compound  symmetry  method  result
cerium(III) thioborate (CeBS3)  Pna21  r²SCAN shifted to the HSE06 gap  refractive index n along [100] at λ = 589 nm 2.27; n (E ∥ b, λ = 589 nm) 2.34; c-axis refractive index at 589 nm 2.33
Sr5Co2N4  P4/ncc  r²SCAN shifted to the HSE06 gap  refractive index perpendicular to the c axis at 589 nm 2.36; c-axis refractive index at 589 nm 2.73
Rb2CdSiTe4  I-42m  r²SCAN+rVV10 shifted to the HSE06 gap  refractive index perpendicular to the c axis at 589 nm 2.61; c-axis refractive index at 589 nm 2.92
CuCd2GaS4  Cm  r²SCAN shifted to the HSE06 gap  n (E ∥ b, λ = 589 nm) 2.39; n(589 nm) at 15° from the a axis 2.57; principal refractive index at 589 nm (axis inclined 12° to c) 2.67
K2TeCl4  I4/mmm  r²SCAN+rVV10 shifted to the HSE06 gap  refractive index perpendicular to the c axis at 589 nm 2.08; c-axis refractive index at 589 nm 1.65
Li2Ti2CoRhSn2  P-4m2  r²SCAN shifted to the HSE06 gap  refractive index perpendicular to the c axis at 589 nm 7.17; c-axis refractive index at 589 nm 6.15
C16H13FO2S  P-1  r²SCAN+rVV10 shifted to the HSE06 gap  n(589 nm) at 22° from the a axis 1.60; RI at 589 nm (vibration direction 35° from b) 1.94; principal refractive index at 589 nm (axis inclined 23° to c) 2.26
BaAgCuF6  P312  r²SCAN shifted to the HSE06 gap  refractive index perpendicular to the c axis at 589 nm 0.35; c-axis refractive index at 589 nm 1.56
La2NiPuO8  P-1  r²SCAN+U shifted to the HSE06 gap  n(589 nm) at 39° from the a axis 2.20; principal refractive index at 589 nm (axis inclined 38° to c) 2.60; n(589 nm) at 53° from the a axis 2.69
C13H11N3O5  P21  r²SCAN+rVV10 shifted to the HSE06 gap  principal refractive index at 589 nm (axis inclined 36° to c) 1.55; n (E ∥ b, λ = 589 nm) 1.87; n(589 nm) at 52° from the a axis 2.02
K3AgGe4  Pmmn  r²SCAN shifted to the HSE06 gap  refractive index n along [100] at λ = 589 nm 4.02; n (E ∥ b, λ = 589 nm) 3.37; c-axis refractive index at 589 nm 4.77
Fr2LiMnO4  Cmc21  r²SCAN+U shifted to the HSE06 gap  refractive index n along [100] at λ = 589 nm 1.91; n (E ∥ b, λ = 589 nm) 1.86; c-axis refractive index at 589 nm 1.90